Task: estimate the r2SCAN on HSE06 geometries result for the V(Si)–S(Si) complex in Si (charge -1, spin 1/2, about Cs symmetry, nucleus: Si with 3 Si at 2.36 to 2.43 Å, with the most spin, mean of 2 alike) (remark: sensitive to the k-mesh; rough, as it's sensitive to the k-mesh; the isotropic part lacks core polarization).
Answer: isotropic ²⁹Si hyperfine coupling a -505 MHz and axial ²⁹Si hyperfine coupling b (A∥ = a + 2b) -19.5 MHz

Task: estimate the DD-PBE0 on HSE06 geometries result for the O(N) defect in beta-N4Si3 (charge -2, spin 1/2, on the N site with 3 Si at a mean 1.74 Å, about C1 symmetry, nucleus: Si with 1 O at 1.68 Å and 3 N at 1.79 to 1.83 Å, 2.92 Å from the atom with the most spin) (remark: this charge is never the stable one; the isotropic part lacks core polarization).
Answer: isotropic ²⁹Si hyperfine coupling a -308 MHz and axial ²⁹Si hyperfine coupling b (A∥ = a + 2b) -17.9 MHz

Task: estimate the r2SCAN on HSE06 geometries result for the C(Si)–C(O) complex in α-quartz O2Si in P3_221 (charge +1, spin 1/2, about C1 symmetry, nucleus: Si with 4 O at 1.59 to 1.70 Å, 4.01 Å from the atom with the most spin) (remark: the isotropic part lacks core polarization).
Answer: isotropic ²⁹Si hyperfine coupling a -5.98 MHz and axial ²⁹Si hyperfine coupling b (A∥ = a + 2b) -0.85 MHz

Q: What does DD-PBE0 on HSE06 geometries give for the V(C)–F(C) complex in 4H-CSi (4H polytype, charge 0, spin 1/2, on the quasi-cubic site of C and the quasi-cubic site of C, about C1 symmetry, nucleus: Si with 3 C at 1.83 to 1.86 Å, with the most spin) (remark: the isotropic part lacks core polarization)?
A: The isotropic ²⁹Si hyperfine coupling a is -288 MHz and the axial ²⁹Si hyperfine coupling b (A∥ = a + 2b) is -59.0 MHz.